Calculated properties

An ordered monolayer of the thiol C10H5F17S (R-SH → RS* + H*, R = 1H,1H,2H,2H-perfluorodecyl, H* on a surface anion) on adsorbate-free monoclinic HfO2(-111) surface (3.44 molecules/nm², 3 per cell) was studied in rev-vdW-DF2 (remark: this kind of calculation missed its lab check; such tilts were far too large; protons moved, so the layer isn't quite the equation's product), where its mean tilt of the tails from the surface normal equals 33.7 degrees.
Within r²SCAN+rVV10, a C atom (bonded to 3 C and Mg; one of 2 alike) of gaseous bis(ethylcyclopentadienyl)magnesium (Mg(EtCp)2) (isolated molecule) is found to have a shortest bond length C-C of 1.42 Å, a longest bond length C-C of 1.50 Å and a bond length C-Mg of 2.33 Å.